First-principles data

PBE run on hexagonal ordered W0.125Mo0.875N (P-6m2, no. 187), under biaxial strain of +1.6% in the (0001) plane, other dimensions fixed finished: mean distance to the nearest neighbour = 2.179 Å, shortest distance from W to its first shell of neighbours = 2.154 Å, longest distance from W to its first shell of neighbours = 2.154 Å
PBEsol run on rhombohedral PbSnSeTe (R3m, no. 160), constrained to the CdSnSeTe lattice finished: mean distance to the nearest neighbour = 2.935 Å, mean distance from the Pb site to its 6 nearest neighbours = 3.024 Å
PBEsol run on trigonal WMoB (P3m1, no. 156), constrained to the WMoC lattice finished: mean distance to the nearest neighbour = 2.136 Å, mean distance from the B site to its 6 nearest neighbours = 2.138 Å
PBE run on monoclinic HfSiO4 (P2_1/m, no. 11), constrained to the HfTiO4 lattice finished: mean distance to the nearest neighbour = 1.784 Å, mean distance from the Si site to its 5 nearest neighbours = 1.790 Å
PBEsol run on HfSnSe4, sheet, -1% biaxial strain in its plane finished: mean distance to the nearest neighbour = 2.667 Å, height between the outermost atoms = 3.212 Å, shortest distance from Hf to its first shell of neighbours = 2.655 Å, longest distance from Hf to its first shell of neighbours = 2.677 Å
PBE run on NbTe2, 2D sheet, in-plane strain: +1.2%, biaxial finished: mean distance to the nearest neighbour = 2.829 Å, height between the outermost atoms = 3.653 Å, shortest distance from Nb to its first shell of neighbours = 2.829 Å, longest distance from Nb to its first shell of neighbours = 2.829 Å
r2SCAN run on AlCl3, sheet, +1% biaxial strain in its plane finished: mean distance to the nearest neighbour = 2.331 Å, height between the outermost atoms = 2.643 Å, shortest distance from Cl to its first shell of neighbours = 2.331 Å, longest distance from Cl to its first shell of neighbours = 2.331 Å
LDA run on rhombohedral Al2CS (R3m, no. 160) (remark: doubtful) finished: mean distance to the nearest neighbour = 2.019 Å, lattice constant a = 3.411 Å, lattice constant c = 17.88 Å, mean distance from the Al site to its first shell of neighbours = 1.974 Å